crystal  space group  system  method  remark  result  measured
Na2TlNbO4  I-42m  Sn substituting for Nb, 1 in 4  DD-r2SCANH  -  computed largest eigenvalue gap in the neighborhood of the Fermi level 3.296 eV; computed gap between the highest occupied and lowest unoccupied levels 0.000 eV; net spin magnetic moment per cell 1 μ_B; maximum spin magnetic moment on a single atom 0.172 μ_B  -
Cd4Zn4Se7Te  Pm  -  HSE12  -  computed largest eigenvalue gap in the neighborhood of the Fermi level 1.895 eV; computed gap between the highest occupied and lowest unoccupied levels 1.895 eV  -
Sc2InN3  Pmmm  neutral scandium on the indium site (Sc_In), 48 atoms per supercell  r2SCAN+D3(BJ)-ATM  -  computed largest eigenvalue gap in the neighborhood of the Fermi level 1.161 eV; computed gap between the highest occupied and lowest unoccupied levels 1.161 eV  -
GeBi2Te4  R-3m  -  optB88-vdW  -  computed largest eigenvalue gap in the neighborhood of the Fermi level 0.647 eV; computed gap between the highest occupied and lowest unoccupied levels 0.647 eV  band gap = 0.2 eV (0 K)
ordered ZnS0.2Te0.8  Cm  -  HSE  -  computed largest eigenvalue gap in the neighborhood of the Fermi level 1.923 eV; computed gap between the highest occupied and lowest unoccupied levels 1.923 eV  -
SnGeSi12  R3m  -  r2SCAN0  -  computed largest eigenvalue gap in the neighborhood of the Fermi level 1.119 eV; computed gap between the highest occupied and lowest unoccupied levels 1.119 eV  -
Cs2As3  Fmmm  neutral fluorine in an interstitial position (F_i), 30 atoms per supercell  DFT-LDA  -  computed largest eigenvalue gap in the neighborhood of the Fermi level 0.418 eV; computed gap between the highest occupied and lowest unoccupied levels 0.000 eV  -
ordered Ba0.2Ca0.8Te  C2/m  -  HSE  -  computed largest eigenvalue gap in the neighborhood of the Fermi level 2.341 eV; computed gap between the highest occupied and lowest unoccupied levels 2.341 eV  -
InPS3Se  P1  tellurium incorporated on the sulfur sublattice (Te_S) (site 2 of 3), 1-in-18 replacement  DFT-LDA  -  computed largest eigenvalue gap in the neighborhood of the Fermi level 1.827 eV; computed gap between the highest occupied and lowest unoccupied levels 1.827 eV  -
Te4O9  R-3  Sb substituting for Te (6-fold site), 1 in 8  r2SCAN+D3(BJ)  -  computed largest eigenvalue gap in the neighborhood of the Fermi level 2.770 eV; computed gap between the highest occupied and lowest unoccupied levels 0.000 eV  -
NaLuRuH6  F-43m  neutral He interstitial, 36-atom cell  HSE  -  computed largest eigenvalue gap in the neighborhood of the Fermi level 4.011 eV; computed gap between the highest occupied and lowest unoccupied levels 4.011 eV  -
Si2N2O  Cmc21  Sn substituting for Si, 1 in 16  HISS  -  computed largest eigenvalue gap in the neighborhood of the Fermi level 6.496 eV; computed gap between the highest occupied and lowest unoccupied levels 6.496 eV  -
BeLa3LuS7  P63  bromine incorporated on the sulfur sublattice (Br_S) (site 1 of 3), 1-in-14 replacement  SOGGA  doubtful  computed largest eigenvalue gap in the neighborhood of the Fermi level 1.278 eV  -
beta-TaNO  -  gold incorporated on the tantalum sublattice (Au_Ta), 1-in-8 replacement  GW (G0W0 from r2SCAN)  -  computed largest eigenvalue gap in the neighborhood of the Fermi level 1.597 eV; computed gap between the highest occupied and lowest unoccupied levels 1.597 eV  undoped TaNO (P21/c): band gap = 2.4 eV
Cs2NpBr6  Fm-3m  K substituting for Cs, 1 in 8  GGA-PBEsol  -  computed largest eigenvalue gap in the neighborhood of the Fermi level 0.338 eV  -
Cs2Mn3Se4  Ibam  neutral selenium-site vacancy (V_Se), 36 atoms per supercell  HISS  not the ground state  computed largest eigenvalue gap in the neighborhood of the Fermi level 1.948 eV; computed gap between the highest occupied and lowest unoccupied levels 1.948 eV; net spin magnetic moment per cell 60 μ_B; maximum spin magnetic moment on a single atom 4.667 μ_B  -